hexagonal wurtzite Al0.67Sc0.33N(0001) slab between the Ti-terminated (111) surfaces of two TiN electrodes shorted together, 8 cation planes thick, ordered alloy with zigzag chains of the rarer cation, at +2% biaxial strain, rock-salt TiN strained to fit the film, abrupt single-domain model | r²SCAN+rVV10 (remark: not checked against measurements) | out-of-plane zero-field polarization of the structure in the film's middle (counted from the layered hexagonal structure): 99.9 μC/cm² | electric displacement field in the film's middle: 103.0 μC/cm² | out-of-plane strain in the film's middle (relative to the bulk at the same in-plane lattice): 1.1 % | mean out-of-plane polar cation-anion offset in the bulk: 0.43 Å
Ru/o-ZrO2/Ru stack in short circuit ((001)-oriented Pca2_1 film, (0001)-oriented metal), 8-cation-layer monodomain film, sharp interfaces, hcp Ru electrodes strained to the film lattice, P referenced to cubic fluorite | r²SCAN+rVV10 (remark: not checked against measurements; the electrode is strained by up to 5.5%) | out-of-plane zero-field polarization of the structure in the film's middle (counted from cubic fluorite): 59.0 μC/cm² | electric displacement field in the film's middle: 59.6 μC/cm² | out-of-plane strain in the film's middle (relative to the bulk at the same in-plane lattice): -0.3 %